Calculated properties

When Nb in place of one Al atom in the top plane of the Al/Co-terminated CoAl(110) surface is calculated with rev-vdW-DF2, the height of the niobium atom over the uppermost atoms of the pristine surface is 0.03 Å, the Nb offset from the lattice site is 0.03 Å, the Nb–Co NN distance is 2.46 Å, the Nb–Al NN distance is 2.88 Å, the Nb Bader charge is 0.84 e and the maximum relaxation distance of any host atom is 0.09 Å.